Simulation summary

3R delafossite CuO2Y by r2SCAN → shear elastic modulus 37 GPa, elastic modulus 101 GPa
silicon tetrafluoride (SiF4) [I-43m] by r2SCAN+rVV10 → shear elastic modulus 6 GPa, elastic modulus 15 GPa
YZr3N4 [Pm-3m] by r2SCAN → shear elastic modulus 160 GPa, elastic modulus 393 GPa
Pt8Zr [I4/mmm] by r2SCAN → shear elastic modulus 85 GPa, elastic modulus 229 GPa
ErPTi [P4/nmm] by r2SCAN → shear elastic modulus 72.9 GPa, elastic modulus 181 GPa
As2MoTi [Pmc2_1] by r2SCAN → shear elastic modulus 86 GPa, elastic modulus 215 GPa
Be2CuGaSe4 [I-4] by r2SCAN → shear elastic modulus 43 GPa, elastic modulus 109 GPa
MnPd5 [P-62m] by r2SCAN → shear elastic modulus 52 GPa, elastic modulus 142 GPa
P4O6S4 [I-4c2] by r2SCAN+D4 → shear elastic modulus 6 GPa, elastic modulus 15 GPa
Ba3Mn2O8 [R-3m] by r2SCAN+U → shear elastic modulus 35 GPa, elastic modulus 91 GPa
As4Rh6Sr [P-6m2] by r2SCAN → shear elastic modulus 66 GPa, elastic modulus 177 GPa
Mn2Al5 [P63/mmc] by r2SCAN → shear elastic modulus 74 GPa, elastic modulus 180 GPa